Ag2TaNbO6 in P4/mmm was studied in r2SCAN, where its energy of mixing from AgTaO3 and AgNbO3 in the Pm-3m structure equals 0.323 meV/atom.